Compound; Space group; Theory; Remark; Energy of mixing from MgV2O6 and MgV2S6 in the C2/m structure [meV/atom]
MgV2S5O; Cm; PET-OMAD-S (machine-learned potential); doubtful: the cell and its end members may not have kept one structure; 30.41